{"compound": "PbBrCl (lead bromochloride)", "space_group": "R-3m, #166", "method": "r²SCAN+rVV10", "energy separation between the two highest valence bands [eV]": 0.26}
{"compound": "Tl₃YBi₂S₆", "space_group": "C2/m, #12", "method": "r²SCAN+rVV10", "energy separation between the two highest valence bands [eV]": 0.64}
{"compound": "Rb2Li2ZrO4", "space_group": "C2/m", "method": "r²SCAN", "energy separation between the two highest valence bands [eV]": 0.17}
{"compound": "K₂HgBr₄ (potassium tetrabromomercurate)", "space_group": "Pbam, #55", "method": "r²SCAN+rVV10", "energy separation between the two highest valence bands [eV]": 0.27}
{"compound": "CsLaIn₂Cl₆", "space_group": "R3, #146", "method": "r²SCAN+rVV10", "energy separation between the two highest valence bands [eV]": 0.24}
{"compound": "PbNp2O8", "space_group": "C2/m", "method": "r²SCAN", "energy separation between the two highest valence bands [eV]": 0.16}
{"compound": "C₁₂H₈INO₂", "space_group": "Fdd2, #43", "method": "r²SCAN+rVV10", "energy separation between the two highest valence bands [eV]": 0.00}
{"compound": "Zn₃Al₂S₆", "space_group": "R3, #146", "method": "r²SCAN", "energy separation between the two highest valence bands [eV]": 0.16}
{"compound": "CuInI₃Br", "space_group": "P1, #1", "method": "r²SCAN+rVV10", "energy separation between the two highest valence bands [eV]": 0.01}
{"compound": "AcInF6", "space_group": "Fm-3m", "method": "r²SCAN", "energy separation between the two highest valence bands [eV]": 0.00}
{"compound": "C₉H₈O", "space_group": "P2₁/c, #14", "method": "r²SCAN+rVV10", "energy separation between the two highest valence bands [eV]": 0.00}
{"compound": "Ag2PdBr2Cl2", "space_group": "Cmce", "method": "r²SCAN+rVV10", "energy separation between the two highest valence bands [eV]": 0.00}